* intermetallic Ca3Ni2Ga3(010) slab (C2/m), film thickness 10.2 Å: HSE06 work function 3.5 eV
* B8 baria, P_O, 1 out of 24: PBEsol calculated gap between filled and empty levels 0.302 eV
* Co8Al (I4/mmm): BLYP density of states within about 0.2 eV of the Fermi level 1.039 states/eV per atom, spin polarisation near the Fermi level -62.28 %, largest spin moment on one atom 1.466 μB
* intermetallic LaRh2NiGa4(10-10) slab (R-3m), film thickness 6.0 Å: HSE06 (remark: doubtful: it includes the strain energy of another functional's geometry) surface energy 1.5 J/m²
* ordered CaPd2Sn0.5Si1.5 (P-4m2), As_Sn, 1 out of 4: HSE06 substitution energy 0.0 eV
* intermetallic VCr2Mn3(101) slab (P4/mmm), film thickness 8.0 Å: LDA (remark: doubtful: it includes the strain energy of another functional's geometry) surface energy 3.7 J/m²
* V3Ru5 (Pbam), Fe substituting for V (8-fold site), 1 in 12: HSE06 (remark: doubtful: it includes the strain energy of another functional's geometry) substitution energy 1.3 eV
* zirconium boride (Zr2B) (R3m), (11-20) face, film thickness 9.5 Å: HSE06 (remark: doubtful: the cells may differ in a second way, such as a distortion that only some of them made, so their differences needn't come from the stated change) density of states within about 0.2 eV of the Fermi level 0.623 states/eV per atom